First-principles data

## KNaH2S2 (Pm)
DFT-PBE results
hole mass (harmonic mean over directions): 1.047 m_e